LDA predicts that orthorhombic RuSn₃Pb₅ (Amm2) (remark: doubtful: it includes the strain energy of another functional's geometry) has an enthalpy of mixing ΔH_mix from the P-62m end members RuSn₈ and RuPb₈ of 15.59 meV per atom.

PBEsol predicts that RuSnPb7 (P-6) (remark: doubtful: the cell and its end members may not have kept one structure) has an enthalpy of mixing ΔH_mix from the P-62m end members RuSn₈ and RuPb₈ of 22.39 meV per atom.